HSE predicts that interstitial H near the interface of Al2O3 on cation-terminated In0.5Ga0.5As(001) (0.1 Å into the amorphous Al2O3 from interface 1, the upper cation-terminated (001) face of In0.5Ga0.5As against Al2O3, bonded to 1 O at charge +1, bonded to 1 O at charge -1) (remark: one site in one model; one charge is only metastable; the H stays a proton, with its electrons on the stack's own atoms; this method missed its lab check; includes rebonding) has a vertical transition level relative to the valence band maximum of In0.5Ga0.5As, q = 0 → +1 of 0.25 eV, a reorganisation energy released in charge state +1 after vertical charge transition from 0 of 0.94 eV and a 1D configuration coordinate offset ΔQ, charge states +1/0 of 13.0 amu^½ Å.